Pd2NiSn (P4/nmm) | DFT-HSE06 | elastic stiffness constant C$_{33}$: 194.1 GPa | elastic stiffness constant C$_{44}$: 76.87 GPa | isotropic Poisson ratio (VRH): 0.379 | polycrystalline longitudinal sound velocity: 4.579 km/s | shear sound speed (polycrystalline): 2.019 km/s | Debye temperature from elastic constants: 276.3 K
C$_{22}$H$_{24}$Se$_{4}$ (P$\bar{1}$, no. 2), in the unit cell of C$_{22}$H$_{24}$S$_{4}$ | DD-r2SCANH | calculated bandgap: 3.14 eV
SnTiH6 (Fm-3m) | SevenNet-0 (machine-learned potential) (remark: without LO-TO splitting) | top zone-centre optical mode: 2126 cm⁻¹
Co1 Cu5 Pd3 (Imm2, no. 44) | DFT (LDA) | density of states within about 0.2 eV of the Fermi energy: 0.965 states/eV per atom | spin polarization near the Fermi level: -66.61 % | maximum local spin moment: 1.689 μB